At the GGA-PBE level, Ta2RhAl5 [P4/mmm] (on the lattice of W2RhAl5) shows a DOS within ~0.2 eV of EF of 0.544 states/eV per atom.
According to LDA, WMoC [#156] has a DOS within ~0.2 eV of EF of 0.452 states/eV per atom and a mean magnitude of the group velocity on the Fermi surface of 6.701 10⁵ m/s.
According to GGA-PBEsol, L12 TaCo3 [Pm-3m] (+2% uniaxial strain along [001], other dimensions held) has a DOS within ~0.2 eV of EF of 1.014 states/eV per atom, a mean magnitude of the group velocity on the Fermi surface of 2.470 10⁵ m/s, an intraband plasma frequency ωp (isotropic average) of 4.313 eV, an in-plane Drude plasma frequency of 4.304 eV, an unscreened plasma frequency along c of 4.331 eV and a bulk resistivity × MFP, directional mean of 9.540 10⁻¹⁶ Ω m².
According to LDA, TaO [#221] has a DOS within ~0.2 eV of EF of 0.302 states/eV per atom.
According to GGA-PBE, O3-NaTiO2 [#166] has a DOS within ~0.2 eV of EF of 0.534 states/eV per atom and a mean magnitude of the group velocity on the Fermi surface of 2.910 10⁵ m/s.
At the revTPSS level, AlZrCN [#160] shows a DOS within ~0.2 eV of EF of 0.048 states/eV per atom.
According to GGA-PBE, HfRuPtSi2 [#119] has a DOS within ~0.2 eV of EF of 0.369 states/eV per atom.
According to PBE+SOC, Ti2Ga [#194] has a DOS within ~0.2 eV of EF of 1.148 states/eV per atom.
According to r²SCAN, AuIn2 [#225] (+2% [110] uniaxial strain) has a DOS within ~0.2 eV of EF of 0.337 states/eV per atom, a mean magnitude of the group velocity on the Fermi surface of 11.88 10⁵ m/s, an intraband plasma frequency ωp (isotropic average) of 7.503 eV, a bulk resistivity × MFP, directional mean of 11.24 10⁻¹⁶ Ω m², an energy difference ΔE with respect to the unstrained lattice of 2.134 meV atom⁻¹ and a uniaxial tensile stress (negative in compression) of 1.465 GPa.
At the GGA-PBEsol level, TiWIrAl [F-43m] shows a DOS within ~0.2 eV of EF of 1.026 states/eV per atom, a mean magnitude of the group velocity on the Fermi surface of 3.239 10⁵ m/s, a Voigt–Reuss–Hill shear modulus of 84.77 GPa, a VRH-averaged elastic modulus E of 226.0 GPa, an elastic tensor component C11 of 297.7 GPa and an elastic tensor component C12 of 189.8 GPa.
According to vdW-DF, NbRe [#67] has a DOS within ~0.2 eV of EF of 0.869 states/eV per atom and a mean magnitude of the group velocity on the Fermi surface of 4.809 10⁵ m/s.
According to r²SCAN, D022 VAl3 [#139] ((001) plane strained biaxially by +3%) (remark: doubtful) has a DOS within ~0.2 eV of EF of 0.175 states/eV per atom.
According to GGA-PBEsol, RuIrPtCu [#156] has a DOS within ~0.2 eV of EF of 0.995 states/eV per atom, a mean magnitude of the group velocity on the Fermi surface of 4.137 10⁵ m/s, a Voigt–Reuss–Hill shear modulus of 110.2 GPa, a VRH-averaged elastic modulus E of 292.0 GPa, an elastic tensor component C11 of 508.6 GPa and an elastic tensor component C12 of 187.4 GPa.
At the revPBE level, Ag [#225] ((001) plane strained biaxially by +0.75%) (remark: doubtful) shows a DOS within ~0.2 eV of EF of 0.275 states/eV per atom.
At the vdW-DF-cx level, Li2RhAl [F-43m] shows a DOS within ~0.2 eV of EF of 0.335 states/eV per atom and a mean magnitude of the group velocity on the Fermi surface of 7.752 10⁵ m/s.
At the LDA level, ScAuGe [#186] ((0001) plane strained biaxially by +1%) (remark: doubtful) shows a DOS within ~0.2 eV of EF of 0.191 states/eV per atom.
According to WC, IrCuGa2 [#123] (at the lattice parameters of IrCuAl2) has a DOS within ~0.2 eV of EF of 0.330 states/eV per atom and a mean magnitude of the group velocity on the Fermi surface of 5.469 10⁵ m/s.
According to LDA+SOC, Ni3Ge [#221] (at the lattice parameters of Ni3Sn) (remark: doubtful: the average over energy may be far from the value at the Fermi level itself, and can even change the other way) has a DOS within ~0.2 eV of EF of 0.707 states/eV per atom.
According to GGA-PBE, fluorite-type PtGa2 [Fm-3m] (-3% biaxial strain in the (110) plane, other dimensions held) has a DOS within ~0.2 eV of EF of 0.351 states/eV per atom, a mean magnitude of the group velocity on the Fermi surface of 11.14 10⁵ m/s and an average in-plane stress (tensile positive) of -8.892 GPa.
According to rVV10, Cr3Si-type Nb3Rh (remark: doubtful) has a DOS within ~0.2 eV of EF of 0.770 states/eV per atom.
According to r²SCAN, ScMgGe [P63mc] (on the lattice of ScAuGe) has a DOS within ~0.2 eV of EF of 0.549 states/eV per atom.
According to rev-vdW-DF2, rock salt YS ((001) plane strained biaxially by +0.8%) has a DOS within ~0.2 eV of EF of 0.454 states/eV per atom, a mean magnitude of the group velocity on the Fermi surface of 8.727 10⁵ m/s, an energy difference ΔE with respect to the unstrained lattice of 2.256 meV atom⁻¹ and an average in-plane stress (tensile positive) of 2.053 GPa.
According to revTPSS, AuZn [Pm-3m] (on the lattice of CuZn) has a DOS within ~0.2 eV of EF of 0.198 states/eV per atom and a mean magnitude of the group velocity on the Fermi surface of 15.95 10⁵ m/s.
According to LDA, NaAu2 [Fd-3m] has a DOS within ~0.2 eV of EF of 0.223 states/eV per atom.